Mg4TiAg (P4/mmm), on the lattice of Mg4ScAg by hybrid DFT (HSE06) => density of states N(E) averaged over approximately E$_F$ ± 0.2 eV 0.484 states/eV per atom
diamond cubic Sn, at 0.5 GPa by DFT-PBEsol => density of states N(E) averaged over approximately E$_F$ ± 0.2 eV 0.063 states/eV per atom